compound & space group & functional & bulk modulus [GPa] \\
\hline
Y6Si2SeS3 & C2/m & r2SCAN & 81 \\